Calculated properties

When orthorhombic ordered SrTe₀.₅Se₂.₅ in P2₁2₁2, orthorhombic is calculated with r²SCAN+rVV10, the m*_DOS (electrons) is 0.96 m_0, the conduction band effective density of states Nc at 300 K is 2.4e+19 cm⁻³, the energy of the next conduction band above the lowest one is 0.00 eV, the hole effective mass mh* is 0.85 m_0, the mh* (DOS) is 2.6 m_0 and the NV (300 K) is 1e+20 cm⁻³. We ran r²SCAN on rhombohedral Al₆B₈O₂₄YYb in R32, rhombohedral and found that its m*_DOS (electrons) is 17 m_0, its conduction band effective density of states Nc at 300 K is 1.8e+21 cm⁻³, its hole effective mass mh* is 44 m_0, its mh* (DOS) is 23 m_0, its NV (300 K) is 2.8e+21 cm⁻³ and its spacing between the uppermost valence band and the next one of like spin is 0.00 eV. When orthorhombic AcN₄Rb₂Re in Pmn2₁, orthorhombic is calculated with r²SCAN, the m*_DOS (electrons) is 1.4 m_0, the conduction band effective density of states Nc at 300 K is 4.3e+19 cm⁻³, the energy of the next conduction band above the lowest one is 0.36 eV, the hole effective mass mh* is 2.8 m_0, the mh* (DOS) is 2.5 m_0 and the NV (300 K) is 9.8e+19 cm⁻³. When monoclinic CK₃MnO₇P in P2₁/m, monoclinic is calculated with r²SCAN+U, the m*_DOS (electrons) is 0.56 m_0, the conduction band effective density of states Nc at 300 K is 1e+19 cm⁻³, the energy of the next same-spin conduction band above the lowest conduction band is 1.00 eV, the mh* (DOS) is 24 m_0, the NV (300 K) is 3e+21 cm⁻³ and the spacing between the uppermost valence band and the next one of like spin is 0.01 eV.